First-principles data

compound  symmetry  system  functional  energy relative to the Cm ordering with 33% unlike pairs [meV atom⁻¹]
SnSi3Ge4  Cm  Cm order with 38% unlike pairs  GGA-PBE  -1.288
ordered Cd0.6Hg0.2Zn0.2Se  Cm, no. 8  ordered, space group Cm, 67% unlike pairs  GGA-PBEsol  0.811